1. Au(AsF6)F in P21/c: r2SCAN+rVV10 shifted to the HSE06 gap constringence 4.7
2. sodium tantalum oxide NaTa3O8 in No. 72, Na-on-Ta antisite, Wyckoff position 8j (0.24, 0.26, 0): r2SCAN with HSE06 band edges unpaired-spin count for q = +4 2
3. intermetallic Sc2PtAuGa4 in No. 38: r2SCAN main component Vzz of the EFG tensor at Pt 11.7 ×10²¹ V/m², asymmetry parameter η of the Pt EFG tensor 0.09, main component Vzz of the EFG tensor at Au 11.7 ×10²¹ V/m², asymmetry parameter η of the Au EFG tensor 0.37, magnitude of e²qQ/h at the Au site 154 MHz, highest nuclear quadrupole resonance frequency of gold 78.9 MHz
4. intermetallic TiRuIrIn in No. 216, holes: HSE06+SOC thermoelectric power at 900 K and a carrier density of 1e+18 cm⁻³ 67 μV K⁻¹, thermoelectric power at 900 K and a carrier density of 1e+19 cm⁻³ 86 μV K⁻¹, thermoelectric power at 900 K and a carrier density of 1e+20 cm⁻³ 144 μV K⁻¹
5. CuIn3P2Te2 in P-4m2: HSE06+SOC intrinsic S at room temperature (DOS scattering model) -1090 μV K⁻¹
6. silver chromium titanium sulfide AgCrTiS4 in No. 10: r2SCAN+SOC m_orb(Cr) for M ∥ b -0.018 μB, Cr orbital magnetic moment (spin quantization axis along [−0.05 0 1]) -0.018 μB
7. strontium tin selenide SrSn3Se4 in No. 6: r2SCAN+SOC (remark: The undoped crystal's own electrons and holes change the coefficient by 10 μV/K or more up to 10¹⁸ per cm³ at 900 K, and the second set's often at heavier doping and lower temperature too. Those values hang on the gap, and on giving electrons and holes the same relaxation time. r2SCAN usually makes a gap too narrow. HSE06 gives these bands a gap of 0.83 eV) relaxation-time-normalized conductivity at room temperature (undoped, third-highest principal value) 8.3e-07 ×10¹⁸ per Ω m s
8. intermetallic SrPdPtBi2 in No. 11: r2SCAN+rVV10 main component Vzz of the EFG tensor at Pt 12.2 ×10²¹ V/m², asymmetry parameter η of the Pt EFG tensor 0.88
9. AuSb2 in Cmcm, 197Au Mössbauer spectrum: r2SCAN+rVV10 ΔEQ(Au) 1.37 mm/s, main component Vzz of the EFG tensor at Au 12.6 ×10²¹ V/m², asymmetry parameter η of the Au EFG tensor 0.38
10. magnesium germanium phosphide (101)/copper aluminum diselenide (101) heterojunction, coincidence cell 2: r2SCAN+rVV10 (remark: this method missed its lab check) barrier height for electrons going from CuAlSe2 to MgGeP2 -0.32 eV
11. intermetallic Ba5AgIn2 in No. 140: r2SCAN asymmetry parameter η of the Ag EFG tensor 0.00
12. La2AgSi2 in C2/m: r2SCAN formation energy per atom -0.7 eV atom⁻¹
13. strontium scandium iridium oxide Sr3ScIrO6 in No. 167: r2SCAN main component Vzz of the EFG tensor at Ir 4.58 ×10²¹ V/m², asymmetry parameter η of the Ir EFG tensor 0.00, magnitude of e²qQ/h at the Ir site 90.4 MHz, highest nuclear quadrupole resonance frequency of iridium 45.2 MHz
14. intermetallic MgAu2Al in No. 123, 197Au Mössbauer resonance: r2SCAN ΔEQ(Au) -0.48 mm/s, main component Vzz of the EFG tensor at Au -4.52 ×10²¹ V/m², asymmetry parameter η of the Au EFG tensor 0.08
15. copper gallium aluminum selenide Cu3GaAl2Se6 in No. 5: HSE06+SOC intrinsic S at T = 900 K (DOS scattering model) -1040 μV K⁻¹
16. CrRuRh2 in Pmm2: r2SCAN antiferromagnetic-to-paramagnetic transition temperature 880 K
17. titanium tin oxide TiSn3O8 in No. 71, Cl incorporated on the O sublattice, Wyckoff position 8m at (0.24, 0, 0.19), chemical-potential limit giving the lowest defect formation energy: r2SCAN with HSE06 band edges (remark: further charges may be stable) E_f(q = +1, EF = E_VBM) -0.56 eV
18. pyrite-type PtN2, O incorporated on the N sublattice: DD-RSH-CAM (+/0) donor level above the valence band 1.40 eV, donor ionization energy (+/0) 0.65 eV
19. intermetallic Ba2Sr5Au4 in No. 12: r2SCAN asymmetry parameter η of the Ba EFG tensor 0.15
20. barium iron arsenide BaFe2As2 in No. 139: r2SCAN+SOC magneto-crystalline anisotropy energy density K_MCA 0.28 MJ/m³, magnetic anisotropy energy (MAE) 0.094 meV per magnetic atom
21. rubidium titanium phosphide Rb2TiP2 in No. 72: r2SCAN+rVV10 shifted to the HSE06 gap absorption coefficient at 589 nm from direct transitions 6.7 per μm, theoretical maximum power conversion efficiency of a 0.5 μm thick solar cell from direct absorption 30.2 %
22. intermetallic CuAuGa2 in No. 44, 197Au Mössbauer resonance: r2SCAN ΔEQ(Au) -1.04 mm/s, main component Vzz of the EFG tensor at Au -9.29 ×10²¹ V/m², asymmetry parameter η of the Au EFG tensor 0.58
23. barium scandium telluride Ba3ScTe5 in No. 193, electron carriers: HSE06+SOC thermoelectric power at room temperature and a carrier density of 1e+18 cm⁻³ 1 μV K⁻¹, thermoelectric power at room temperature and a carrier density of 1e+19 cm⁻³ 1 μV K⁻¹, thermoelectric power at room temperature and a carrier density of 1e+20 cm⁻³ 1 μV K⁻¹, thermoelectric power at room temperature and a carrier density of 1e+21 cm⁻³ 5 μV K⁻¹
24. sodium iridium fluoride Na2IrF6 in No. 136: r2SCAN main component Vzz of the EFG tensor at Ir -42.9 ×10²¹ V/m², asymmetry parameter η of the Ir EFG tensor 0.13
25. intermetallic ScMgIr4 in No. 216, 193Ir Mössbauer resonance: r2SCAN ΔEQ(Ir) -3.20 mm/s, main component Vzz of the EFG tensor at Ir -20.7 ×10²¹ V/m², asymmetry parameter η of the Ir EFG tensor 0.00
26. potassium scandium neptunium selenide K3Sc2NpSe6 in No. 12: HSE06 calculated band gap Eg 1.6 eV
27. sodium copper phosphide Na3Cu3P2 in No. 166: r2SCAN shifted to the HSE06 gap direct absorption edge (α = 10 μm⁻¹) 1.89 eV, absorption coefficient at 589 nm from direct transitions 40 per μm
28. lanthanum tin oxide La6SnO12 in No. 2: r2SCAN calculated Eg (insulating spin channel) 4.60 eV
29. iridium zinc gallium germanide Ir4Zn2GaGe in No. 123: r2SCAN main component Vzz of the EFG tensor at Ir -2.63 ×10²¹ V/m², asymmetry parameter η of the Ir EFG tensor 0.79, magnitude of e²qQ/h at the Ir site 51.9 MHz, highest nuclear quadrupole resonance frequency of iridium 28.5 MHz
30. CsV3O12Se2 in No. 173: r2SCAN rms thermal displacement of Cs atoms parallel to c at 298 K 0.162 Å, 298 K rms displacement ⟨u_⊥c²⟩^(1/2) of cesium atoms 0.130 Å, rms thermal displacement of V atoms parallel to c at 298 K 0.100 Å, 298 K rms displacement ⟨u_⊥c²⟩^(1/2) of vanadium atoms 0.079 Å, rms thermal displacement of Se atoms parallel to c at 298 K 0.085 Å, 298 K rms displacement ⟨u_⊥c²⟩^(1/2) of selenium atoms 0.097 Å
31. intermetallic Ba5Au2Ga in No. 140: r2SCAN main component Vzz of the EFG tensor at Au 16.1 ×10²¹ V/m², asymmetry parameter η of the Au EFG tensor 0.91, magnitude of e²qQ/h at the Au site 213 MHz, highest nuclear quadrupole resonance frequency of gold 120 MHz
32. ML zirconium triselenide on an antimony(01-12) electrode: r2SCAN+rVV10 (remark: the sheet didn't stay whole) E_vac(with sheet) − E_vac(without sheet) 0.990 eV